cubic Ca3AsI3 [I4132, no. 214] / r²SCAN+rVV10 / calculated Eg (direct) 2.28 eV
orthorhombic Gd2NCl3 [Ibam, no. 72] / PBE / calculated Eg (direct) 2.44 eV
Ra2GdBiO6 [Fm-3m] / r²SCAN / energy cost of O2 loss 4.51 eV per molecule / weight fraction released as O2 in the first step 1.7 %
cubic VF3 [Fd-3m, no. 227] / a test of r²SCAN's magnetic order (no splitting calculated) / HSE06-calculated average altermagnetic (AM) splitting of opposite-spin bands 0.000 eV
rhombohedral BaKF3 [R3c, no. 161] / r²SCAN / net magnetization 0.00 μB per atom
Ag2HgSnSe4 [Pc] / HSE06 / calculated Eg (direct) 0.64 eV
ferroelectric NbLiO3 / r²SCAN / ρ 4.64 g/cm3 / decomposition energy (negative if stable) -27 meV/atom / cohesive energy 6.10 eV atom⁻¹ [expt.: density 4.64 g/cm³ (298 K)]
tetragonal Al2CaSe4 [P4/nbm, no. 125] / HSE06, on r²SCAN's cells / dE_g/d(ln V) (HSE06) 0.97 eV / pressure derivative of the HSE06 energy gap -26.9 meV per GPa
monoclinic PdRb2S3 [C2/c, no. 15] / HSE06 / calculated bandgap 1.98 eV
hexagonal KPuO5C [P63/mmc, no. 194] / r²SCAN / calculated bandgap 2.12 eV
monoclinic Mo7O43P12 [Cm, no. 8] / r²SCAN / enthalpy of formation -2.19 eV atom⁻¹
monazite-type CaSeO4 / r²SCAN / calculated bandgap 4.54 eV